Simulation summary

Calculations on Ca2RuZn3 (space group R-3m) with HSE06 yield a mean atomic volume of 19.1 Å3/atom.